Calculated properties

compound & system & theory & remark & result \\
\hline
substitutional Sn on an Ga site with added F near the amorphous Al$_{2}$O$_{3}$/amorphous InGaZnO$_{4}$ interface & 6.9 angstroms inside the InGaZnO$_{4}$ (amorphous) from interface 1 & HISS & one site in one model; includes a wider rearrangement of the stack; not checked against measurements & dissociation energy for release of a free F atom, E$_{F}$ = E$_{VBM}$ of a-InGaZnO$_{4}$ 0.74 eV; fluorine binding energy (positive when bound, relative to the free atom) for a midgap Fermi level in amorphous InGaZnO$_{4}$ 2.51 eV; E$_{bind}$ of F (isolated-atom reference, positive = stable against loss of the atom), E$_{F}$ at the amorphous InGaZnO$_{4}$ CBM 4.29 eV \\
an O vacancy with added F near the interface of amorphous SiO2 on amorphous InGaZnO4 & 1.6 Å into the amorphous SiO2 from interface 1 & HSE06 hybrid DFT & one site in one model; includes a wider rearrangement of the stack; not checked against measurements & dissociation energy for release of a free F atom, E$_{F}$ = E$_{VBM}$ of a-InGaZnO$_{4}$ 3.00 eV; fluorine binding energy (positive when bound, relative to the free atom) for a midgap Fermi level in amorphous InGaZnO$_{4}$ 4.31 eV; E$_{bind}$ of F (isolated-atom reference, positive = stable against loss of the atom), E$_{F}$ at the amorphous InGaZnO$_{4}$ CBM 5.63 eV \\
complex of added fluorine and a trivalent silicon center (back-bonded to three C) near the interface in SiO$_{2}$-covered 4H-SiC(11$\bar{2}$0) & 0.8 Å from interface 1, 4H-SiC side & HSE06 hybrid DFT & one site in one model; the site was built around H, so may be tight; a lower structure may be missing; not checked against measurements & energy gain on capture of a free F atom (positive if bound) without change of the charge state +1 5.17 eV; energy gain on capture of a free F atom (positive if bound) without change of the charge state 0 6.28 eV; binding energy with respect to free atomic fluorine (positive when bound) for E$_{F}$ at the valence band edge of 4H-SiC 5.26 eV; binding energy relative to an isolated F atom with the Fermi level at midgap of 4H-SiC (positive = bound) 6.27 eV; energy cost of removing the bound F as a free atom with E$_{F}$ at the conduction band edge of 4H-SiC 5.96 eV \\